Computed values

r²SCAN+rVV10 gives a surface O atom (bonded to 3 Hf, and to Zr of the adsorbate; 1.1 Å below the adsorbate-free surface's top heavy atom) beside intact adsorbed Zr(NMe2)4 on hydroxyl-covered monoclinic HfO2(-111) with OH densities of 2.3 nm⁻² (terminal) and 2.3 nm⁻² (bridging) (adsorbate coverage of 0.76 per nm²) (remark: at best metastable, as a reacted form is lower) a smallest bonded O–Hf distance of 2.19 Å, a largest bond length d(O–Hf) of 2.29 Å and a distance from surface O to the bonded Zr atom of the adsorbate of 2.27 Å.